DFT results

quartz (silicon dioxide) [P3₂21], Cu-Al pair (Cuᵢ–Al_{Si}), charge +1, spin 1/2, about C1 symmetry, nucleus: O with 2 Si at 1.63 to 1.64 Å, 2.62 Å from the atom with the most spin by hybrid DFT (HSE06) => p contribution to the site's PAW-sphere spin magnetisation 0.011 electrons
α-aluminum oxide [R3̄c], H-Ge pair (Hᵢ–Ge_{Al}), charge -1, spin 1/2, about C3 symmetry, nucleus: O with 3 Al at 1.80 to 1.90 Å, 2.46 Å from the atom with the most spin, mean of 3 alike by hybrid DFT (HSE06) => p contribution to the site's PAW-sphere spin magnetisation 0.047 electrons